First-principles data

[r²SCAN] amorphous HfSiO₄ with a crystalline RuTi metal gate (remark: a learned potential made the glass): work function of the parted electrode = 3.823 eV, unrelaxed work of separation = 3.652 J/m²
[r²SCAN] LaGe deposited on c-BN(110): interface energy = 3.05 J/m²